SOGGA11 run on Y₆GaSn₂ [P-62m], neutral Ga antisite on the Sn site, 27-atom supercell finished: density of states within about 0.4 eV of the Fermi level = 1.305 states/eV per atom